DFT results

At the DFT-r2SCAN level, TlCrSeO6 (P312) shows an average volume of thallium atoms by Bader partitioning of 15.7 Å^3, an average volume of chromium atoms by Bader partitioning of 7.4 Å^3, an average volume of selenium atoms by Bader partitioning of 6.5 Å^3 and an average volume of oxygen atoms by Bader partitioning of 12.0 Å^3. At the r²SCAN+rVV10 level, Tl$_{8}$I$_{4}$Br$_{3}$F (C2/m) shows an average volume of thallium atoms by Bader partitioning of 32.4 Å^3, an average volume of iodine atoms by Bader partitioning of 49.6 Å^3, an average volume of bromine atoms by Bader partitioning of 37.3 Å^3 and an average volume of fluorine atoms by Bader partitioning of 17.3 Å^3. According to r²SCAN+rVV10, La3FeBi (R3m) has an average volume of lanthanum atoms by Bader partitioning of 25.8 Å^3, an average volume of iron atoms by Bader partitioning of 18.3 Å^3 and an average volume of bismuth atoms by Bader partitioning of 48.1 Å^3. At the r²SCAN+rVV10 level, RbCuThSe3 (Cmcm) shows an average volume of rubidium atoms by Bader partitioning of 27.7 Å^3, an average volume of copper atoms by Bader partitioning of 15.2 Å^3, an average volume of thorium atoms by Bader partitioning of 21.4 Å^3 and an average volume of selenium atoms by Bader partitioning of 35.4 Å^3. According to DFT-r2SCAN, Ga$_{5}$AlSn intermetallic (P4/mmm) has an average volume of gallium atoms by Bader partitioning of 19.5 Å^3, an average volume of aluminum atoms by Bader partitioning of 13.6 Å^3 and an average volume of tin atoms by Bader partitioning of 27.6 Å^3. At the DFT-r2SCAN level, Cu$_{2}$InAlS$_{4}$ (copper indium aluminum sulfide) (I$\bar{4}$2m) shows an average volume of copper atoms by Bader partitioning of 13.9 Å^3, an average volume of indium atoms by Bader partitioning of 18.3 Å^3, an average volume of aluminum atoms by Bader partitioning of 5.4 Å^3 and an average volume of sulfur atoms by Bader partitioning of 26.5 Å^3. At the r²SCAN+rVV10 level, lead hydroxide chloride (Pb(OH)Cl) (C2/m) shows an average volume of lead atoms by Bader partitioning of 22.3 Å^3, an average volume of oxygen atoms by Bader partitioning of 14.6 Å^3, an average volume of hydrogen atoms by Bader partitioning of 2.6 Å^3 and an average volume of chlorine atoms by Bader partitioning of 29.5 Å^3. According to DFT-r2SCAN, La$_{2}$Ni$_{8}$Sb (lanthanum nickel antimonide) (Amm2) has an average volume of lanthanum atoms by Bader partitioning of 20.1 Å^3, an average volume of nickel atoms by Bader partitioning of 13.9 Å^3 and an average volume of antimony atoms by Bader partitioning of 21.8 Å^3.